Calculated properties

According to LDA, Rh3Ca2As [R-3m, rhombohedral] (+1% biaxial strain in the (0001) plane) has a calculated energy gap of 0.0 eV.

According to r2SCAN+D4, HgZnS2 [Pna21] has a calculated energy gap of 1.1 eV.

According to r2SCAN+D3(BJ), Be2PbS3 [P-3m1] has a calculated energy gap of 0.0 eV.

At the HSE06 level, Al2SiO5 [Pnnm] shows a calculated energy gap of 6.8 eV. In experiments on it, the band gap is 9.2 eV (andalusite, 300 K, normal-incidence specular reflectance).

According to M08-HX, SnTiO4 [I-4m2, tetragonal] (+4.5% biaxial strain in the (001) plane, other dimensions held) has a calculated energy gap of 7.1 eV.

At the CAM-B3LYP level, germanium monohydride [R-3m, rhombohedral] (on the lattice of SiH) shows a calculated energy gap of 5.0 eV.

According to evGW0@r2SCAN, Al2NP [Pmn21, orthorhombic] (-1.5% biaxial strain in the (001) plane) has a calculated energy gap of 1.5 eV.

According to LDA, Sn3HgPb2Se6 [C2/m, monoclinic] (-2% uniaxial strain along [010]) has a calculated energy gap of 0.0 eV.

At the PBEsol0 level, nickel tungstate [P2/c, monoclinic] (+2% biaxial strain in the (001) plane) (remark: not the ground state) shows a calculated energy gap of 4.3 eV. In the lab, unstrained NiWO4 (wolframite, P2/c) shows a band gap of 2.97 eV.

According to r2SCAN, TaNb2AsBi2 [Imm2, orthorhombic] has a calculated energy gap of 0.0 eV.

At the MVS level, Sr6SiGeO2 [Imm2, orthorhombic] (at 0.5 GPa) shows a calculated energy gap of 0.7 eV.

At the MGGAC level, MoZn3O6 [R3, rhombohedral] (-1% biaxial strain in the (0001) plane) shows a calculated energy gap of 2.1 eV.